| Crystal | Symmetry | System | Functional | Result |
|---|---|---|---|---|
| ordered TiPtGe0.5Si0.5 | R3m | biaxial ε∥ = +1.6%, (0001) plane | PBE | lattice constant a 4.269 Å; lattice constant c 20.37 Å; density 9.091 g/cm³; mean distance to the nearest neighbour 2.552 Å; shortest distance from Si to its first shell of neighbours 2.526 Å; longest distance from Si to its first shell of neighbours 2.589 Å |
| SnSi2O6 | C222 | biaxial ε∥ = -0.8%, (001) plane | PBEsol | lattice constant a 5.175 Å; lattice constant b 9.477 Å; lattice constant c 5.936 Å; density 3.090 g/cm³; mean distance to the nearest neighbour 1.652 Å; shortest distance from Sn to its first shell of neighbours 1.927 Å |
| ordered AlAs0.75Sb0.25 | R3m | - | PBEsol | lattice constant a 4.100 Å; lattice constant c 40.20 Å; density 3.868 g/cm³; mean distance to the nearest neighbour 2.481 Å; shortest distance from Sb to its first shell of neighbours 2.583 Å; longest distance from Sb to its first shell of neighbours 2.649 Å |
| Nb3AsP2 | C2 | biaxial ε∥ = -0.8%, (001) plane | r²SCAN | lattice constant a 4.740 Å; lattice constant b 11.45 Å; lattice constant c 7.550 Å; density 7.076 g/cm³; mean distance to the nearest neighbour 2.530 Å; shortest distance from P to its first shell of neighbours 2.506 Å |